Calculations on orthorhombic V3AsN (Cmcm, No. 63) with DFT (PBEsol) yield an atomic volume of 12 A^3/atom.
Calculations on the (151) surface plane of orthorhombic Co3Ga2Ge (Cmmm, No. 65) with r2SCAN meta-GGA yield a specific surface energy of 1.5 J m⁻².
With HSE06 hybrid DFT, we obtain for SrLa2Y2O7 (P42/mnm) a calculated smallest direct gap of 4.95 eV, a calculated density of 5.66 g/cc and an E_compound − E_competing phases of 81 meV atom⁻¹.
With r2SCAN meta-GGA, we obtain for orthorhombic SrRhGe2 (Cmcm, No. 63) a calculated density of 6.60 g/cc, an E_compound − E_competing phases of 49 meV atom⁻¹, a cohesive energy of 4.44 eV/atom and a density of states at the Fermi energy of 0.45 per eV per atom.